Computed values

Within r2SCAN+rVV10, Ba2YPd3Sb4 in P-4m2 is found to have an electric field gradient Vzz at Ba of 4.27 ×10²¹ V/m², an asymmetry parameter η of the Ba EFG tensor of 0.19, a magnitude of the Ba quadrupole coupling constant of 24.4 MHz, a highest Ba NQR frequency of 12.3 MHz, an electric field gradient Vzz at Y of 1.25 ×10²¹ V/m² and an asymmetry parameter η of the Y EFG tensor of 0.00.
La2NiSe in Cmcm was studied in r2SCAN+rVV10, where its electric field gradient Vzz at Ni equals 4.57 ×10²¹ V/m², its asymmetry parameter η of the Ni EFG tensor equals 0.32, its magnitude of the Ni quadrupole coupling constant equals 17.9 MHz, its highest Ni NQR frequency equals 9.11 MHz, its electric field gradient Vzz at Se equals -1.39 ×10²¹ V/m² and its asymmetry parameter η of the Se EFG tensor equals 0.87.
NaMo₃S₃ in P6₃/m, no. 176 was studied in r2SCAN meta-GGA, where its electric field gradient Vzz at Na equals -0.11 ×10²¹ V/m², its asymmetry parameter η of the Na EFG tensor equals 0.00, its magnitude of the Na quadrupole coupling constant equals 0.284 MHz, its highest Na NQR frequency equals 0.142 MHz, its electric field gradient Vzz at Mo equals 7.07 ×10²¹ V/m² and its asymmetry parameter η of the Mo EFG tensor equals 0.74.
Within r2SCAN meta-GGA, Ag₂ZnIn₂ in C2/c, no. 15 is found to have an electric field gradient Vzz at Ag of 4.58 ×10²¹ V/m², an asymmetry parameter η of the Ag EFG tensor of 0.71, an electric field gradient Vzz at Zn of -3.76 ×10²¹ V/m², an asymmetry parameter η of the Zn EFG tensor of 0.39, a magnitude of the Zn quadrupole coupling constant of 11.1 MHz and a highest Zn NQR frequency of 3.23 MHz.